Computed values

| Crystal | Space group | System | Theory | Remark | Result |
|---|---|---|---|---|---|
| clean copper (111) versus OH-terminated amorphous SiO2 (4.1 OH/nm²) | - | initial uptake of methoxo(methyl)bis(methylcyclopentadienyl)hafnium after the inhibitor acetic acid (100 Pa; a layer with a one-molecule gap in each cell wherever it stays), precursor partial pressure 10 Pa | transition-state theory on r²SCAN+rVV10 (no better than guessing on published processes) | this method missed its lab check on sticking probabilities; first steps on ideal surfaces, not a film's selectivity; one patch of a glass that a learned potential made; the reference surface relaxed to a lower form; the slab has a lower form; this approach missed its lab check on selectivity; uptake on Cu(111) is rough | log10 of the uptake rate on Cu(111) over that on SiO2 (150 °C) -6.5; log10 of the uptake rate on Cu(111) over that on SiO2 (250 °C) -5.5 |
| gas-phase dissociation MnCpF → MnF + Cp | - | - | PBE0-D3(BJ)//ωB97X-D3(BJ) | not checked against measurements | bond dissociation energy at 0 K 3.18 eV |
| Si-terminated NbSi2(10-12) with one Nb atom 3.3 Å below the surface replaced by O | - | relaxed O position: off-site | r²SCAN+rVV10 on rescaled rev-vdW-DF2 geometries | the same calculation in rev-vdW-DF2 missed its lab check on pure metals | substitution energy (O taken from gaseous H2O minus H2, Nb returned to solid Nb) 3.92 eV; segregation energy (from the like site 4.1 Å deep, negative if this site is favored) -0.44 eV |
| a single S adatom on Cu(111) | - | - | DFT (PBEsol) | the same calculation in r2SCAN+rVV10 missed its lab check on barriers | hopping diffusion barrier in the easiest direction 0.163 eV |
| amorphous InGaZnO4 of low density (5.53 g/cm³) | - | O atom (of a hydroxyl; neighbours Zn at 2.05 Å (which has 4 O), In at 2.12 Å (5 O); H at 0.967 Å; 0.97 Å from the defect) at interstitial H (charge +1; as a hydroxyl; nearest metals In at 2.5 Å, Zn at 2.6 Å, Zn at 2.8 Å, Ga at 2.9 Å and Zn at 3.2 Å) | DFT (r2SCAN) | not checked against measurements; a learned potential made the glass; without the cell's charged background, about 0.2 eV higher per unit of positive charge; with the core hole its sign may differ | initial-state O 1s binding-energy shift (relative to its element's mean in the defect-free film) 0.78 eV; initial-state O 1s binding-energy shift (relative to the same atom without the defect) 1.49 eV |
| polar Pca2₁ phase of Hf0.5Zr0.5O2 with 6.25 cat.% Ge | - | (111) film, +1% biaxial strain, Hf15Zr15Ge2O64 SQS cell, homogeneous polarization switching with polar and spacer layers interchanged | DFT (r2SCAN) | not checked against measurements; another path to the same state is lower | switching barrier 24.0 meV per formula unit |
| the second transition state in the aqueous cleavage of the Si-N bond of Si(NH2)3-NHBH2 (a cluster model of SiBN) by HF | - | 3 further explicit waters, etchant at 1 mol/L, associative path; at this point: Si-O forms and 2 H transfers | ωB97M-V/SMD//B3LYP-D4 | - | Si-N Wiberg bond order (bond to the leaving group) 0.60; intrinsic atomic orbital charge on the central Si 1.76 e; intrinsic atomic orbital charge on the leaving N -0.91 e; Si-O Wiberg bond order (forming bond) 0.34 |
| amorphous-state AlF3 | - | reaction Al* + F* + SiCl4(g) → AlCl* + SiFCl3(g) at a top Al atom (originally bonded to 5 F), 1.39 nm² supercell | ωB97M-V//r²SCAN+rVV10 | not checked against measurements; one site of one small amorphous model | reaction energy of the ligand's uptake -0.23 eV |
| layered hexagonal Al0.75Sc0.25N doped with 4.17 cat% B, held flat | - | σ = 0, single SQS configuration, Al34Sc12B2N48 | DFT-LDA | the same calculation in HSE06 missed its lab check | calculated band gap (counting any defect levels) 1.52 eV |
| HfCl(OH) → HfCl + OH (gas phase) | - | - | r²SCAN-D4//ωB97X-D3(BJ) | not checked against measurements; the spin-orbit correction may lower a closed shell slightly too much | bond dissociation energy at 0 K 5.78 eV |
| rhombohedral barium titanate | R3m, rhombohedral | interstitial Ar atom (Ar_i) | DFT (r2SCAN) | the spin is unsure; a lower state may be missing; the guest may have taken a host atom's site | unpaired electrons (charge +3) 1; unpaired electrons (charge +2) 0.0; unpaired electrons (charge 0) 0.0; local moment on the Ar atom (charge +3, in its PAW sphere) 0.00 μB |
| a shorted capacitor of wurtzite Al0.67Sc0.33N (0001) between Ti-ended TiN(111) electrodes | - | 16 cation planes thick, ordered alloy with zigzag chains of the rarer cation, rock-salt TiN strained to fit the film, abrupt single-domain model | r²SCAN+rVV10 | not checked against measurements; the electrode is strained by up to 5.6% | out-of-plane polarization in the film's middle as a share of the bulk's 103 % |
| polar o-HfO2 co-doped on the cation sublattice with Y (6.25%) and Nb (6.25%) | - | σ = 0, single SQS configuration, Hf28Y2Nb2O64 | DFT (r2SCAN) | not checked against measurements | mean optical permittivity 4.79 |
| amorphous In-Ga-Zn oxide (In:Ga:Zn = 3:1:2) | - | O atom (bonded to 2 In and 1 Ga; 2.50 Å from the defect) at an O vacancy (charge +2; the missing O was bonded to 2 In, 1 Ga and 1 Zn; nearest metals In at 2.1 Å, In at 2.3 Å, Ga at 2.4 Å, Zn at 2.9 Å and Ga at 3.3 Å) | LAK on r²SCAN geometries | such values missed their lab check; a learned potential made the glass; includes a lasting rearrangement of the glass | quadrupole coupling C_Q of ¹⁷O 4.71 MHz |
| Mo2BC (molybdenum borocarbide) | Cmcm, orthorhombic | r2SCAN-optimized geometry with lattice parameters c < a < b | r²SCAN + Boltzmann transport with a constant mean free path | not checked against measurements; the lattice has imaginary phonons at 295 K in one or more functionals | transverse orbital magnetoresistance Δρ/ρ (averaged over three axes, with field times mean free path at 100 T nm) 2.0 %; transverse orbital magnetoresistance Δρ/ρ (averaged over three axes, with field times mean free path at 1000 T nm) 48 %; longitudinal orbital magnetoresistance Δρ/ρ (averaged over three axes, with field times mean free path at 100 T nm) 0.94 %; longitudinal orbital magnetoresistance Δρ/ρ (averaged over three axes, with field times mean free path at 1000 T nm) 14 % |
| Co (cobalt) | P63/mmc, hexagonal | freestanding 2.97-nm-thick (0001)-oriented thin film, 15 monolayers, 300 K, transport along [1-100] | RPBE on rescaled PBEsol geometries | not checked against measurements | ballistic conductance per width (Fermi level shifted by -0.2 eV) 39.7 G₀/nm; ballistic conductance per width (Fermi level shifted by -0.1 eV) 40.1 G₀/nm; ballistic conductance per width (Fermi level shifted by +0.1 eV) 42.0 G₀/nm; ballistic conductance per width (Fermi level shifted by +0.2 eV) 44.0 G₀/nm |